DFT results

hydrogen interstitial (H_i) in the vicinity of the interface between HfO$_2$/SiO$_2$ and Si$_{0.75}$Ge$_{0.25}$(001) coherently strained to silicon, 1.6 Å into the amorphous SiO2 from interface 1, the upper (001) face of Si0.75Ge0.25 against SiO2, bonded to 1 O at charge +1, bonded to 1 Si at charge -1 by HSE06 (remark: one site in one model; one charge is only metastable; a lower state of another sort isn't counted; its depth differs with its charge; this method missed its lab check) -> (+1/-1) charge transition level above the VBM of Si$_{0.75}$Ge$_{0.25}$ -0.09 eV, E$_{CBM}$(Si$_{0.75}$Ge$_{0.25}$) − ε(+1/-1) 1.00 eV, E(+1/-1) − E$_V$, with E$_V$ of amorphous SiO$_2$ 4.01 eV, trap depth below the conduction band of amorphous SiO$_2$, +1/-1 transition 3.46 eV, E(+1/-1) − E$_V$, with E$_V$ of amorphous HfO$_2$ 3.36 eV, trap depth below the conduction band of amorphous HfO$_2$, +1/-1 transition 2.19 eV
near-interface Si dangling bond backed by three O, SiO$_2$ on Si$_{0.75}$Ge$_{0.25}$(001) strained to Si, 3.6 Å into the a-SiO$_2$ from interface 2 by r2SCAN (remark: one site in one model; one charge is only metastable; a lower electronic state wasn't relaxed; the same calculation in HSE06 missed its lab check) -> (0/-1) charge transition level above the VBM of Si$_{0.75}$Ge$_{0.25}$ 1.24 eV